Compound	Space group	Case	Theory	Remark	Result
CsKIn2Pb2	P4mm, No. 99	sheared by +1.12% between the [100] and [001] axes	LDA	doubtful	density of electronic states g(E) within roughly 0.2 eV on either side of the Fermi level 0.172 states/eV per atom
delafossite CuInO2	R-3m	+1.5% uniaxial strain along [11-20], other dimensions held	HISS	-	lowest optical-branch frequency at the BZ center (negative for an imaginary mode) 128.3 cm-1
Ag2H6As2IBr	Pm	-	PBEsol	-	cell volume per atom 18 Å³/atom
IrAgCuGa	F-43m, No. 216	-	PET-OMAD-S (machine-learned potential)	-	lowest optical-branch frequency at the BZ center (negative for an imaginary mode) 127.7 cm-1
ScZrNi4Al2	P-6m2, No. 187	-	PBEsol	without LO-TO splitting	ω_max(Γ) 357 cm-1
SrMgZn	P4/nmm	-	PBEsol	-	in-plane ρλ product 10.36 10⁻¹⁶ Ω m²; ρλ figure of merit for c-axis transport 48.01 10⁻¹⁶ Ω m²; Poisson's ratio from the Hill-averaged bulk and shear moduli 0.279; aggregate compressional wave velocity VP 3.803 km s⁻¹; aggregate shear-wave velocity VS 2.106 km s⁻¹; Debye temperature (elastic) 232.2 K
AlP (aluminum phosphide)	I4mm, No. 107	-	HSE06	-	density of electronic states g(E) within roughly 0.2 eV on either side of the Fermi level 0.215 states/eV per atom; mean Fermi speed 7.811 10⁵ m/s
Sr2Ir2GaGe	P4mm, No. 99	-	PET-OMAD-S (machine-learned potential)	-	elastic modulus C44 30.24 GPa; Poisson's ratio from the Hill-averaged bulk and shear moduli 0.199; aggregate compressional wave velocity VP 3.382 km s⁻¹; aggregate shear-wave velocity VS 2.073 km s⁻¹; Debye temperature (elastic) 241.3 K
gamma′-Pt3Al	-	under biaxial strain of -3.6% in the (001) plane, other dimensions fixed	PBEsol	-	lowest optical-branch frequency at the BZ center (negative for an imaginary mode) 122.4 cm-1
Rb2TlCO3F	P21/m	-	PBEsol	-	cell volume per atom 19 Å³/atom
YIn4N5	I-4m2	-	PBEsol	without LO-TO splitting	ω_max(Γ) 586 cm-1
V5Al	Cmmm, No. 65	-	optB88-vdW	-	cell volume per atom 14 Å³/atom